| compound | space group | case | method | result |
|---|---|---|---|---|
| ordered In₀.₂₅Ga₀.₇₅(100) slab | I4/mmm | 8.1 Å slab | DFT (r2SCAN) | mean nearest-neighbour distance 2.863 Å; geometric slab thickness excluding atomic radii 6.968 Å; minimum interatomic distance 2.748 Å |
| CaTiSb₂(11-20) slab | R3m | 4.0 Å slab | DFT (r2SCAN) | mean nearest-neighbour distance 2.742 Å; geometric slab thickness excluding atomic radii 2.760 Å; minimum interatomic distance 2.638 Å |
| GaGe₂Bi | - | film, in (110) orientation,, thickness of about 8 Å, with substitution of the outermost Bi by Sb | DFT (PBEsol) | mean nearest-neighbour distance 2.523 Å; thickness between the outermost atoms 7.226 Å; nearest-neighbor distance between a substituted site and the rest of the film 2.640 Å |
| BaGa₂Ge₂(10-11) slab | P-3m1 | 13.4 Å slab | DFT (r2SCAN) | mean nearest-neighbour distance 2.665 Å; geometric slab thickness excluding atomic radii 10.98 Å; minimum interatomic distance 2.418 Å |
| CaLa₂Zn(010) slab | Immm | 10.8 Å slab | DFT (r2SCAN) | mean nearest-neighbour distance 3.137 Å; geometric slab thickness excluding atomic radii 8.700 Å; minimum interatomic distance 3.046 Å |
| Fe₅Si(11-20) slab | P-3m1 | 5.9 Å slab | DFT (PBEsol) | mean nearest-neighbour distance 2.382 Å; geometric slab thickness excluding atomic radii 3.988 Å; minimum interatomic distance 2.371 Å |
| La₂Pt₂In(100) slab | P4/mbm | 3.9 Å slab | DFT (r2SCAN) | mean nearest-neighbour distance 2.719 Å; geometric slab thickness excluding atomic radii 3.424 Å; minimum interatomic distance 2.604 Å |
| Pt₂B | - | film, in (10-11) orientation,, thickness of about 10 Å, with substitution of the outermost Pt by Pd | DFT (PBEsol) | mean nearest-neighbour distance 2.104 Å; thickness between the outermost atoms 8.682 Å; nearest-neighbor distance between a substituted site and the rest of the film 2.079 Å |
| Ag₅Al₂(10-11) slab | R-3m | 12.5 Å slab | DFT (r2SCAN) | mean nearest-neighbour distance 2.746 Å; geometric slab thickness excluding atomic radii 12.37 Å; minimum interatomic distance 2.632 Å |
| RbK₂Bi(11-20) slab | P-6m2 | 6.2 Å slab | DFT (r2SCAN) | mean nearest-neighbour distance 3.582 Å; geometric slab thickness excluding atomic radii 4.016 Å; minimum interatomic distance 3.422 Å |
| TaFeB(10-10) slab | P-62m | 20.5 Å slab | DFT (PBEsol) | mean nearest-neighbour distance 2.232 Å; geometric slab thickness excluding atomic radii 19.37 Å |
| CaGa₂Al(001) slab | Pnma | 5.6 Å slab | DFT (r2SCAN) | mean nearest-neighbour distance 2.691 Å; geometric slab thickness excluding atomic radii 3.885 Å; minimum interatomic distance 2.546 Å |
| MgZr3 | Pmmn | (100) surface, 10.3 Å film | DFT (r2SCAN) | mean nearest-neighbour distance 3.001 Å; geometric slab thickness excluding atomic radii 7.873 Å; minimum interatomic distance 2.901 Å |
| BaCoO₃(010) slab | Cmcm | 9.6 Å slab | DFT (r2SCAN) | mean nearest-neighbour distance 1.980 Å; geometric slab thickness excluding atomic radii 9.244 Å; minimum interatomic distance 1.740 Å |
| Pd2AuCu2 | C2/m | (001) surface, 4.3 Å film | DFT (r2SCAN) | mean nearest-neighbour distance 2.552 Å; geometric slab thickness excluding atomic radii 3.267 Å; minimum interatomic distance 2.523 Å |
| α-Gd₂S₃(001) slab | - | 7.5 Å slab | DFT (PBEsol) | mean nearest-neighbour distance 2.647 Å; geometric slab thickness excluding atomic radii 6.437 Å; minimum interatomic distance 2.591 Å |